DFT results

In4GaBAs6 (P1), neutral In vacancy (site 3 of 4), 36-atom cell, from the pure elements / PBEsol / defect formation energy: 2.43 eV
BaAg₂SiSe₂Te₂ (C2, #5), neutral Si_{Te} center, 32-atom cell, chemical potentials of the pure elements / HSE06 (remark: doubtful: it includes the strain energy of another functional's geometry) / defect formation energy: 2.77 eV
Ga₆AlAs₅Sb₂ (I-4m2, #119), neutral As_{Sb} center, 28-atom cell, chemical potentials of the pure elements / HSE06 (remark: doubtful: it includes the strain energy of another functional's geometry) / defect formation energy: -0.69 eV
Ga₆AlBAs₈ (Pm, #6), neutral Al_{Ga} center (site 5 of 6), 64-atom cell, chemical potentials of the pure elements / PET-OMat-S (machine-learned potential) / defect formation energy: -0.30 eV
BiSF (Pnma), neutral F vacancy, 24-atom cell, from the pure elements / vdW-DF2 (remark: doubtful: it includes the strain energy of another functional's geometry) / defect formation energy: 4.38 eV
Ru2CuZn9 (P4/mmm), neutral Ru vacancy, 48-atom cell, from the pure elements / optPBE-vdW (remark: doubtful: it includes the strain energy of another functional's geometry) / defect formation energy: 0.37 eV
Cd3Zn4Te7 (R3m), neutral Te vacancy (site 6 of 7), 42-atom cell, from the pure elements / PBEsol / defect formation energy: 2.35 eV
Sc3MnAl3Si2 (P31m), neutral Sc vacancy, 27-atom cell, from the pure elements / LDA (remark: not the ground state; doubtful: it includes the strain energy of another functional's geometry) / defect formation energy: 3.75 eV
SrIr₅Zn₇ (C2, #5), neutral Ir_{Zn} center (next to 4 Ir and 6 Zn), 26-atom cell, chemical potentials of the pure elements / r2SCAN / defect formation energy: 1.41 eV
La2Se3 (P21/m), neutral La interstitial, 30-atom cell, Se-rich / SevenNet-0 (machine-learned potential) / defect formation energy: 3.67 eV
MgSc2Sn2 (P4/mbm), neutral Sc-on-Sn antisite, 30-atom cell, from the pure elements / TPSS (remark: doubtful: it includes the strain energy of another functional's geometry) / defect formation energy: 2.31 eV
Zr₅TiZn₆ (Cmmm, #65), neutral V_{Zr} center (site 3 of 3), 36-atom cell, chemical potentials of the pure elements / HSE06 (remark: doubtful: it includes the strain energy of another functional's geometry) / defect formation energy: 2.18 eV
Ga₃Al₄P₂As₅ (R3m, #160), neutral Gaᵢ center, 56-atom cell, chemical potentials of the pure elements / HSE06 (remark: doubtful: it includes the strain energy of another functional's geometry) / defect formation energy: 3.57 eV
In₅N₂P₂Sb (I-4m2, #119), neutral V_{In} center (next to 4 P), 30-atom cell, chemical potentials of the pure elements / PBEsol / defect formation energy: 2.47 eV
HfZrCTe (P63mc), neutral H interstitial, 32-atom cell, from the pure elements / PBEsol / defect formation energy: 0.71 eV
Sr4HfCoO8 (Cmmm), neutral O interstitial, 28-atom cell, from the pure elements / r2SCAN+rVV10 (remark: doubtful: it includes the strain energy of another functional's geometry) / defect formation energy: 0.27 eV
Mg₆VZnO₈ (P4/mmm, #123), neutral v_{O} center (next to 5 Mg and 1 Zn), 32-atom cell, chemical potentials of the pure elements / PBEsol / defect formation energy: 5.95 eV
MgCu₆Al (P-6m2, #187), neutral Mg_{Cu} center (site 1 of 2), 24-atom cell, chemical potentials of the pure elements / r2SCAN / defect formation energy: 0.58 eV
Hf₄GaSnN₂ (P-6m2, #187), neutral Ga_{Hf} center (site 1 of 2), 32-atom cell, chemical potentials of the pure elements / MACE-MPA-0 (machine-learned potential) / defect formation energy: 2.93 eV
Zr₆FeAl₂ (P-62m, #189), neutral Fe_{Al} center, 27-atom cell, chemical potentials of the pure elements / AM05 (remark: doubtful: it includes the strain energy of another functional's geometry) / defect formation energy: 1.30 eV
Ru₂PtAg (Cm, #8), neutral Pt_{Ag} center, 36-atom cell, chemical potentials of the pure elements / PBEsol / defect formation energy: -0.28 eV
Ni₁₂P₅ (P-1, #2), neutral Pᵢ center, 34-atom simulation cell, P-rich chemical potentials / SevenNet-l3i5 (machine-learned potential) / defect formation energy: 1.60 eV
MgSc₂GeO₆ (R3, #146), neutral Oᵢ center, 40-atom cell, chemical potentials of the pure elements / WC (remark: doubtful: it includes the strain energy of another functional's geometry) / defect formation energy: 1.53 eV
Ti₃SiO₈ (Pm, #6), neutral V_{O} center (site 4 of 8), 24-atom cell, chemical potentials of the pure elements / MACE-MPA-0+D3(BJ) (machine-learned potential) / defect formation energy: 3.78 eV
La₂Pd₄Sb₃As (P-4m2, #115), neutral Sb_{Pd} center (site 3 of 3), 30-atom cell, chemical potentials of the pure elements / PBEsol / defect formation energy: 2.94 eV
KInP (C2/m), neutral P vacancy, 36-atom cell, from the pure elements / PBEsol (remark: doubtful) / defect formation energy: 1.76 eV
EuRu₂P₂ (I4/mmm, #139), neutral V_{Eu} center, 25-atom cell, chemical potentials of the pure elements / HSE06 (remark: doubtful: it includes the strain energy of another functional's geometry) / defect formation energy: 3.13 eV
HfZr₂Pd₄As₄ (P1, #1), neutral V_{Pd} center (site 1 of 4), 33-atom cell, chemical potentials of the pure elements / MACE-MPA-0 (machine-learned potential) / defect formation energy: 1.05 eV
Cs₂TaF₂Br₄ (C2/m, #12), neutral V_{F} center, 36-atom cell, chemical potentials of the pure elements / vdW-DF2 (remark: doubtful: it includes the strain energy of another functional's geometry) / defect formation energy: 6.08 eV
HgZn7S8 (P3m1), neutral Hg-on-Zn antisite (site 4 of 7), 48-atom cell, from the pure elements / PBEsol / defect formation energy: 1.41 eV
Au₈CuIn₂ (Immm, #71), neutral Cuᵢ center, 33-atom cell, chemical potentials of the pure elements / PBEsol / defect formation energy: 0.17 eV
CaMgY2 (P4mm), neutral Y vacancy (next to 4 Mg and 8 Y), 32-atom cell, from the pure elements / r2SCAN / defect formation energy: 2.07 eV